Formula	Space group	System	Method	Remark	Result
the aqueous oxidation of the Si-Ge bond of Si(GeH3)(OH)F-GeH3 (a cluster model of SiGe) by HO2⁻	-	3 further explicit waters, etchant at 1 mol/L, multistep oxidation	PBE0-D3(BJ)/SMD//B3LYP-D4	this method missed its lab check	Gibbs energy ΔG of the post-reactive complex relative to the reactants at infinite separation (25 °C) -468.2 kJ mol⁻¹
an N vacancy near the interface of Si3N4 on the polar faces of Al0.25Ga0.75N	-	1.4 Å into the Al0.25Ga0.75N from interface 1, the metal face, (0001), of Al0.25Ga0.75N against Si3N4, at a site bonded to 4 Ga	DFT-HSE06	one site in one model; a metastable level; this method missed its lab check	vertical charge transition level above the Al0.25Ga0.75N VBM (charge +3 → +2) 1.84 eV; structural relaxation energy after vertical charging, q = +3 to q = +2 1.10 eV; configuration-coordinate difference ΔQ between the +3 and +2 charge states 4.4 amu^½ Å
the reaction N2H4* → NH2NH* + H* on Ru(0001) precovered with 5.9 CH3 per nm²	-	1.02 nm² cell	RPBE//rev-vdW-DF2	any barrier to entering the layer is left out	ETS − E(gas-phase reactant) 0.54 eV
TS for the homogeneous vapor-phase exchange of ligands that converts WH(CH3)5 and AlH3 into WH2(CH3)4 and AlH2(CH3)	-	reaction path with 2S+1 = 1	ωB97X-D3(BJ)	-	imaginary frequency magnitude 217 cm^-1; W···Al separation in the additional bonding contact between the reactants 2.71 Å; MBO(W–Al) for the additional bond between reactants 1 and 2 0.53; H···Al separation in the additional bonding contact between the reactants 1.78 Å; MBO(H–Al) for the additional bond between reactants 1 and 2 0.29; sum of Hirshfeld charges on the atoms of the first reactant 0.03 e
clean AlN(10-10) surface	-	ordered monolayer of the thiol C11H22S (R-SH → RS* + H*, R = undec-10-enyl, H* on a surface anion), packing density 3.24 molecules/nm², 1 per supercell	optB88-vdW on rev-vdW-DF2 geometries	not checked against measurements	ΔE_rxn per molecule (vs uncoated surface + gas, negative if favourable) -4.20 eV
diamond cubic Si	#227	substitutional gold complexed with substitutional bismuth, charge -1, spin 1/2, about C1 symmetry, nucleus: Au with 3 Si at 2.35 to 2.38 Å and 1 Bi at 2.78 Å, part of the defect, 2.38 Å from the atom with the most spin	DFT-HSE06	transition-metal guests' couplings missed their lab check; the orbital term is left out, and may be large	isotropic part of the ¹⁹⁷Au hyperfine tensor -44.6 MHz; gold-197 anisotropic hf parameter b (A∥ = a + 2b) 20.0 MHz
amorphous InGaZnO4 (cooled at 3 K/ps)	-	Ga atom (with a share of the trapped electrons; neighbours O at 1.87, 1.90 and 1.91 Å; nearest metal Ga at 2.54 Å; 1.59 Å from the defect) at an O vacancy with one H 2.2 Å away (charge -1; as H on metal; the missing O was bonded to 2 Ga and 1 Zn; the metals nearest to the vacant site are Ga at 1.6 Å, Ga at 1.6 Å, Zn at 2.1 Å, Ga at 3.2 Å and Zn at 3.4 Å)	DFT-r2SCAN	a learned potential made the glass; metals trap two of the electrons, and in HSE06 such forms are almost never as stable as charge +1	change in atomic-sphere s occupancy Δns (same atom, with the defect minus without) 0.07
one Ca atom on free-standing monolayer 1H-MoTe2 with O in place of one Te of the upper face	-	-	rev-vdW-DF2 on r2SCAN+rVV10 geometries	the same calculation in r2SCAN+rVV10 missed its lab check	binding strength at the deepest site, measured from the isolated atom (positive if bound) 2.39 eV; saddle-point energy for passing through, measured from the free-atom limit 1.03 eV; energy relative to an adatom on the pristine sheet at its deepest site -1.43 eV; saddle-point energy for permeation through the sheet, relative to an adatom on the pristine sheet 1.99 eV
alpha-Al2O3	#167	carbon dopant on an oxygen site complexed with a lanthanum dopant on an aluminum site, charge +1, spin 1/2, about C1 symmetry, nucleus: C with 1 O at 1.45 Å, 3 Al at 1.94 to 2.26 Å and 1 La at 2.38 Å, part of the defect and with the most spin	DFT-HSE06	this charge is never the stable one	¹³C hyperfine A-tensor eigenvalue closest to zero -6.26 MHz; intermediate-magnitude principal value of the ¹³C hyperfine tensor -10.9 MHz; largest-magnitude principal component of the carbon-13 HFC tensor 180 MHz; part of the ¹³C hyperfine constant a_iso due to core-electron spin polarization -71.3 MHz
β-Si3N4(0001) with a density of 6.0 nm⁻² F and 6.0 nm⁻² NH	-	one impact of a neutral 25 eV Ar atom, straight down the normal, aimed 0.15 Å off the H atom sitting 0.7 Å above the top and 0.52 Å off the N atom sitting 0.2 Å below the top, slab at 0 K	r2SCAN molecular dynamics	not checked against measurements; the slab is thin for this impact; one trajectory, not a mean	N_broken, slab bonds still broken between remaining atoms after relaxing 1; number of new bonds in the slab between the atoms that remain, after relaxing 1
a-In-Zn-O (cation ratio In:Zn = 2:1)	-	Zn atom (neighbours O at 1.92, 1.94, 1.96 and 2.09 Å; nearest metal Zn at 2.97 Å; 2.47 Å from the defect) at interstitial H (charge +1; as a hydroxyl; nearest metals Zn at 2.4 Å, Zn at 2.5 Å, Zn at 2.5 Å, In at 2.8 Å and Zn at 2.9 Å)	HSE06 on r2SCAN geometries	such values missed their lab check; a learned potential made the glass	C_Q(⁶⁷Zn) 22.9 MHz; electric field gradient asymmetry parameter 0.43
zinc-blende CdS	#216	palladium dopant on a cadmium site	DFT-HSE06	-	emission FWHM at 300 K for hole capture in charge state -1 0.29 eV
(V_N + 2H) defect near the interface of Si3N4 on the polar surfaces of GaN	-	depth 1.5 Å in a-Si3N4 from interface 1 with the Ga face (0001) of GaN	DFT-r2SCAN	one site in one model; the defect moves or rebonds away from this site; the passivant doesn't stay bonded at the defect; not checked against measurements	binding energy (positive if bound) relative to 2 separate atoms of interstitial H 1.8 Å into the amorphous Si3N4 (Fermi level at the VBM of GaN) -3.46 eV
tetragonal (P42/nmc) ZrO2 with Se on 1.56% of the anion sites	-	stress-free, Zr32O63Se cell	HSE06 on r2SCAN+rVV10 geometries	not checked against measurements	calculated band gap (counting any defect levels) 4.5 eV
gold at the Σ3 (110) twist boundary in body-centered cubic molybdenum	-	one solute per 0.84 nm² of boundary area	DFT-r2SCAN	only its sign was checked against measurements	free-surface minus interface segregation energy per solute atom (Rice-Wang, negative = embrittling), with the solute at its as-cleaved surface site -1.26 eV; change in work of separation per unit area (solute left in its as-cleaved position) -0.24 J/m^2
α-quartz SiO2(0001) with 9.7 geminal silanols per nm² after 9.7 OH per nm² were exchanged for Cl	-	one impact of a neutral 50 eV Ar atom, target at 0 K, bombarded at normal incidence, line of incidence 1.93 Å from Cl (0.7 Å above the surface) and 0.54 Å from O (1.4 Å deep), depth zero at the highest host atom, negative on the vacuum side	r2SCAN molecular dynamics	one trajectory, not a mean	distance between the projectile and the closest atom at time 26.5 fs 1.57 Å; distance between the projectile and the closest atom at time 30.4 fs 1.42 Å; distance between the projectile and the closest atom at time 78.4 fs 2.58 Å; distance between the projectile and the closest atom at time 226.3 fs 2.72 Å; distance between the projectile and the closest atom at time 423.1 fs 2.84 Å; distance between the projectile and the closest atom at time 588.7 fs 2.77 Å